When neutral interstitial boron in C49 hafnium digermanide (30-atom cell, Hf-rich) is calculated with TPSS (remark: doubtful: it includes the strain energy of another functional's geometry), the defect formation energy is 2.66 eV.